r2SCAN predicts that the V_S-H_i complex in cubic zinc sulfide (charge -1, atom: Zn with 3 S at 2.43 to 2.69 Å and 1 Zn at 2.44 Å, 1.9 Å from the defect) (remark: the vacancy's electrons may be shared out unevenly) has a Bader charge of Zn (ground state) of 0.52 e and a change in the Bader charge of Zn (from the perfect crystal) of -0.42 e.

r²SCAN on r²SCAN+rVV10 geometries predicts that a surface Zn atom (bonded to 3 O, and to O of the adsorbate; 1.4 Å below the adsorbate-free surface's top heavy atom) beside the adsorbed product of the step O-GaMe2* + H2O → O-GaMe(OH)* + CH4 (earlier: GaMe3 binds at O-H and loses Me as CH4) on hydroxylated wurtzite ZnO(0001) surface with 5.6 OH per nm² in bridge sites (adsorbed at an areal density of 0.92/nm²) (remark: the slab has an unscreened polarization field; the product may have lower forms) has a Bader charge of Zn (ground state) of 1.29 e and a Bader charge of Zn (with the core hole, counting its charge) of 1.88 e.